Simulation summary

| Crystal | Space group | Case | Functional | Theoretical band gap [eV] | lab value |
|---|---|---|---|---|---|
| YScNb3C4 | #8 | biaxial ε_∥ = +1.2%, (001) plane | HISS | 0.0 | - |
| HfTa3Zn8 | P3m1 | on the lattice of HfZr3Zn8 | GGA-PBEsol | 0.0 | - |
| θ-Al2Cu | I4/mcm | +1.2% biaxial strain in the (100) plane | HSE | 0.0 | unstrained Al2Cu (Al2Cu type, I4/mcm): band gap 0 eV (a metal, no gap) |
| Ti6Co5Ir | #71 | +2% [010] uniaxial strain | r²SCAN | 0.0 | - |
| V2Mo3 | #166 | - | r²SCAN | 0.0 | - |
| InGa4P4Sb | R3m | on the lattice of InAl4P4Sb | HSE | 0.6 | - |
| RbCl3 | #166 | in the KCl3 lattice | r²SCAN | 2.8 | - |
| RuAgCu2 | #10 | biaxial ε_∥ = +2.4%, (001) plane | OFR2 | 0.0 | - |
| Pt6Ag2Zn | #69 | biaxial ε_∥ = +3.6%, (001) plane | HISS | 0.0 | - |
| SrBi2O6 | P-31m | +2% uniaxial strain along [11-20] | evGW0@PBEsol | 2.7 | unstrained SrBi2O6 (P-31m): optical gap 1.93 eV (diffuse reflectance) |
| C6H14P4O4Te2 | P-1 | - | optB88-vdW | 0.6 | - |
| C3H3N7S3 | #2 | pressure: 3 GPa | HISS | 1.6 | - |